Ge2BiSbTe5 (space group Cm) by r2SCAN meta-GGA (remark: doubtful: the k-mesh, or the interpolation on it, may be too coarse) => ΔH_mix relative to Ge2Sb2Te5 (Cm) and Ge2Bi2Te5 (Cm) 3.480 meV atom⁻¹
LuAu2In (space group Fm-3m) by DFT (PBEsol) => formation energy -0.69 eV atom⁻¹
Mg2Cd3ZnO6 (space group C2/m) by revPBE => effective mass of electrons 0.17 m_0
W2S5O (space group I4/mmm) by DFT-LDA => formation energy -0.60 eV atom⁻¹
C49 zirconium disilicide (001), 9.2 Å slab by DFT (PBE) => work function φ 4.30 eV; vs experiment: ZrSi2 (Cmcm): work function = 4.1 eV
Ge2STe (010) (space group Cm), 9.9 Å slab by DFT-LDA => conduction band minimum below the vacuum level 4.37 eV
SnSi7C8 (space group Pm), neutral V_Si center (site 4 of 7), 32-atom host supercell, chemical potentials taken from the elemental phases by r2SCAN meta-GGA => E_f 7.08 eV
BeZnSTe (11-20) (space group R3m), 5.9 Å slab by HSE06@PBE => conduction band minimum below the vacuum level 3.78 eV
Ni2GeNb (100) (space group Pmmn), 4.0 Å slab by PET-MAD-S 1.6 (machine-learned potential) => surface energy 2.09 J/m²
CsKPt4Se6 (space group R3m) by PET-MAD-S 1.6 (machine-learned potential) => v_t (polycrystal) 1.380 km s⁻¹, elastic-constant Debye temperature T_D 151.2 K
Ca2Ni5Zn5 (space group P-3m1) by r2SCAN meta-GGA => D(E) averaged from about 0.4 eV below to about 0.4 eV above E_F 0.592 states/eV per atom
In2Ga4P2SbAs3 (space group P1) by r2SCAN meta-GGA => atomic volume 24.6 Å³ per atom
HfO2 (space group P-3m1) by r²SCAN+D3(BJ) => unit-cell parameter a 3.214 Å, lattice constant c 4.590 Å
Na4SnO3 (space group Cc) by DFT (PBEsol) => formation energy -1.44 eV atom⁻¹
BiSbSeTe2 (space group R3m), isolated sheet, 2-layer stack by DFT (PBE) => ionisation energy 4.99 eV
Al2B3N5 (space group R3m), Pb_Al center (site 2 of 2), 1 out of 8 by r2SCAN meta-GGA => unit-cell parameter a 2.808 Å, lattice constant c 35.01 Å, doped-site bond distance d_avg, averaged over the 4 nearest neighbours 2.128 Å, change in cell volume per atom 3.666 %
matlockite (PbFCl) (space group P4/nmm), (100) surface plane, 4.1 Å slab by DFT (PBEsol) => average nearest-neighbor distance ⟨d_NN⟩ 2.478 Å, vertical distance between the film's topmost and bottommost nuclei 2.538 Å, min. internuclear distance 2.307 Å
PtNi3Si4 (space group Pm) by DFT (PBEsol) => D(E) averaged from about 0.4 eV below to about 0.4 eV above E_F 0.283 states/eV per atom
AuCrS2 (11-20) (space group R-3m), 5.3 Å slab by DFT (PBE) => surface energy 0.68 J/m²
SbNbSe4 (space group P2/m), sheet, 2 layers by PBE+D3(BJ) => cleavage energy 0.46 J/m²
CoPtNi2Si4 (space group P21/m) by DFT (PBE) => formation energy -0.56 eV atom⁻¹
TiNbRu2 (space group P4/mmm), (110) surface, 8.7 Å film by DFT (PBE) (remark: doubtful) => D(E) averaged from about 0.2 eV below to about 0.2 eV above E_F 0.792 states/eV per atom
rocksalt magnesium sulfide (110), 14.6 Å slab by PBEsol+D3(BJ) => theoretical electronic band gap 1.75 eV
Ga2SeS (space group P63mc), isolated sheet, 3-layer stack by HSE06@PBE (remark: doubtful) => conduction band minimum below the vacuum level 4.20 eV
Co3Ru (0001) (space group P63/mmc), 6.0 Å slab by r2SCAN meta-GGA => magnetic moment 1.64 Bohr magnetons per atom
W2Ag (space group Fmmm) by WC => atomic volume 16.2 Å³ per atom
BeZn2SSe2 (11-20) (space group P3m1), 5.7 Å slab by DFT (PBEsol) => theoretical E_g^dir 2.206 eV
zincblende gallium antimonide (110), 8.8 Å slab by SCAN => conduction band minimum below the vacuum level 4.11 eV; vs experiment: electron affinity = 4.06 eV (single crystal, (110) face, photoelectric threshold minus gap)
Sc2Sb2Se3Te3 (space group Pm) by revTPSS => hole conductivity effective mass (directional harmonic mean) 0.675 m_0
Zr3Si3N8 (space group R3), S_N center (next to 3 Si), 1 out of 16 by DFT (PBE) (remark: doubtful: it includes the strain energy of another functional's geometry) => energy of substitution 1.28 eV
titanium monoboride (TiB) (space group Pnma), (001) surface plane, 9.1 Å slab by revPBE => work function φ 3.17 eV
2H-vanadium disulfide (space group P63/mmc), isolated sheet, 4-layer stack by rev-vdW-DF2 => magnetic moment 0.26 Bohr magnetons per atom